First-principles data

With PBEsol, we obtain for neutral antisite phosphorus on the indium sublattice (PIn) in indium aluminum phosphide InAlP2 (space group P-4m2, no. 115) (32-atom supercell, referenced to the pure elements) a formation energy of 2.17 eV.
With r2SCAN+SOC, we obtain for the Mg-Au-Ag-Al compound Mg2Au4AgAl (space group R-3m, no. 166) a near-Fermi-level density of states (DOS, window half-width ≈ 0.4 eV) of 0.252 states/eV per atom.